V10Ge3Si3 (Fmm2) | GGA-PBE | maximum atom-resolved spin moment: 0.000 Bohr magnetons
Si, 2D sheet | optB86b-vdW | WF: 4.7 eV
trigonal ordered Cd0.5Zn0.5O (P3m1, #156), biaxially strained by -0.75% in the (10-10) plane | revPBE+D3 | E_strained − E_unstrained: 0.727 meV atom⁻¹ | ⟨σ_∥⟩ (tension positive): -0.968 GPa
Li2Pb (Fd-3m) | r²SCAN | N(E) within ~0.2 eV of E_F: 0.424 states/eV per atom
rhombohedral ordered Sn0.75Ge0.25Te (R3m, #160), biaxially strained by +1.2% in the (10-10) plane | GGA-PBEsol | volume: 30 Å3/atom
orthorhombic V2Ti3N5 (Immm, #71), -0.5% [100] uniaxial strain | PET-MAD-S 1.6 (machine-learned potential) | volume: 9 Å3/atom
trigonal ordered Cd0.5Zn0.5S (P3m1, #156), -1.2% [1-100] uniaxial strain | GGA-PBEsol | average strain perpendicular to the loading direction: 0.391 %
rhombohedral Zn5Hg2S6Te (R3m, #160), biaxially strained by -2% in the (0001) plane | r2SCAN+D3(BJ) | volume: 22 Å3/atom
TaSi3C4 (P3m1) | GGA-PBEsol | crystallographic density D_x: 5.750 g/cm³ | mean distance to the closest neighbouring atom: 1.917 Å | a-axis length: 3.146 Å | c lattice constant: 10.55 Å | mean bond length between the Ta site and its 4 nearest neighbours: 2.063 Å
orthorhombic MnLi4B2O6 (Pnnm, #58) | r²SCAN | maximum atom-resolved spin moment: 4.590 Bohr magnetons
Na2La2Si3O10 (I4/mmm) | r²SCAN | crystallographic density D_x: 5.162 g/cm³ | mean distance to the closest neighbouring atom: 1.892 Å | a-axis length: 3.527 Å | c lattice constant: 29.37 Å | average distance from the Si site to its first coordination shell: 1.780 Å
monoclinic Ta2ZrHf3N6 (C2, #5), +2.4% [001] uniaxial strain | GGA-PBE | a-axis length: 9.299 Å | cell parameter along the b axis: 5.337 Å | c lattice constant: 6.461 Å | crystallographic density D_x: 12.89 g/cm³ | mean distance to the closest neighbouring atom: 2.227 Å | shortest Hf–neighbor distance in the first coordination shell: 2.225 Å